First-principles data

Crystal	Symmetry	Case	Functional	Result
Mg4N8Nb3Zr	No. 166	neutral Zr antisite on the Mg site (ZrMg) (site 1 of 2), 32-atom supercell	optB86b-vdW	density of states within about 0.4 eV of the Fermi level 0.331 states/eV per atom
Hf3Rh2Zr	No. 99	-	DFT-HSE06	density of states within about 0.4 eV of the Fermi level 0.538 states/eV per atom
YPd4P2	P42/mnm	-	optB88-vdW	density of states within about 0.4 eV of the Fermi level 0.590 states/eV per atom
LuO8ScV3	No. 8	-	DFT-PBEsol	density of states within about 0.4 eV of the Fermi level 0.493 states/eV per atom; spin polarisation near the Fermi level 79.36 %; largest spin moment on one atom 1.580 μB
dicalcium cuprate	No. 71	substitutional H impurity at the O site (HO) (next to 1 Cu), doped with 6.67% hydrogen	DFT-PBEsol	density of states within about 0.4 eV of the Fermi level 0.174 states/eV per atom
C2PtTi3	No. 194	-	rev-vdW-DF2	density of states within about 0.4 eV of the Fermi level 0.565 states/eV per atom
Se10Sn3Ta2	No. 2	substitutional In impurity at the Sn site (InSn) (site 1 of 2), 1 of 6 replaced	DFT (LDA)	density of states within about 0.4 eV of the Fermi level 0.318 states/eV per atom
CN4NbW4	No. 156	-	HSEsol	density of states within about 0.4 eV of the Fermi level 0.314 states/eV per atom